## tetragonal In8Mg (space group I4/mmm, #139)
DFT-LDA results
formation energy: -0.02 eV/atom

## rhombohedral AlIn4As4Sb (space group R3m, #160)
AM05 results
remark: doubtful: it includes the strain energy of another functional's geometry
formation energy: -0.20 eV/atom

## rhombohedral Ga3In4Sb3As4 (space group R3m, #160)
GAM results
formation energy: -0.11 eV/atom

## orthorhombic ZnHg4S4Te (space group Imm2, #44)
HSE results
formation energy: -0.36 eV/atom

## cubic TaZr3C (space group Pm-3m, #221)
r2SCAN+D3(BJ)+SOC results
formation energy: -0.23 eV/atom

## Zn2TiSnO6 (space group R3)
r2SCAN+rVV10 results
formation energy: -2.22 eV/atom

## hexagonal Pt3Mo (space group P63/mmc, #194)
GAM results
formation energy: -0.14 eV/atom

## orthorhombic WYN3 (space group Pmc21, #26)
GGA-PBEsol results
formation energy: -1.09 eV/atom

## Cu2InBS4 (space group I-4)
r²SCAN results
formation energy: -0.54 eV/atom

## tetragonal LaCaBa10 (space group I4/mmm, #139)
rMS-RPBEl results
formation energy: 0.06 eV/atom

## TlZnInI2Br4 (space group C2)
r2SCAN+D3(BJ)-ATM results
formation energy: -1.05 eV/atom

## Ge3Pb2C3 (space group Fmm2)
HSE results
formation energy: 1.00 eV/atom

## monoclinic Ti6C5 (space group C2/m, #12)
HSE results
remark: doubtful: it includes the strain energy of another functional's geometry
formation energy: -1.04 eV/atom

## hexagonal Ti3N (space group P6322, #182)
r²SCAN results
formation energy: -1.09 eV/atom

## orthorhombic AgCdAu6 (space group Cmmm, #65)
PET-MAD-S 1.6 (machine-learned potential) results
formation energy: -0.09 eV/atom

## hexagonal GaZr6Ge (space group P-6m2, #187)
DFT-LDA results
remark: doubtful: it includes the strain energy of another functional's geometry
formation energy: -0.37 eV/atom

## TiCr3N4 (space group Pm-3m)
GGA-PBEsol results
remark: not the ground state
formation energy: -0.85 eV/atom

## tetragonal Ni4RhCoLu6 (space group I4/mmm, #139)
vdW-DF-cx results
remark: doubtful: it includes the strain energy of another functional's geometry
formation energy: -0.50 eV/atom

## trigonal Ti3SO5 (space group P31m, #157)
RPA@r2SCAN results
formation energy: -2.74 eV/atom

## trigonal NiPSe (space group P3m1, #156)
RPA@r2SCAN results
formation energy: -0.10 eV/atom

## CrB-type NiB
GGA-PBEsol results
formation energy: -0.30 eV/atom
experimental value: formation enthalpy -46.4 kJ/mol (orthorhombic, 298 K)

## orthorhombic MoW2NbSi8 (space group Cmmm, #65)
r²SCAN results
formation energy: -0.38 eV/atom

## K2LiF3 (space group C2/c)
HSE results
formation energy: -2.77 eV/atom

## rhombohedral Al3Ga2P2As3 (space group R3m, #160)
r²SCAN results
formation energy: -0.59 eV/atom